{"formula": "AgMo3O6(PO4)2", "sg": "P21/m, monoclinic", "xc": "r2SCAN+U", "nearest neighbours (P–O) [Å]": 1.52, "nearest neighbours (Mo–O) [Å]": 1.68, "nearest neighbours (Ag–O) [Å]": 2.38}
{"formula": "NbNiAs", "sg": "Pnma, orthorhombic", "xc": "r²SCAN", "nearest neighbours (Ni–As) [Å]": 2.34, "nearest neighbours (Nb–As) [Å]": 2.68}